Simulation summary

With DFT-HSE06, we obtain for O₅TeTi in P2₁/c a calculated band gap of 3.65 eV.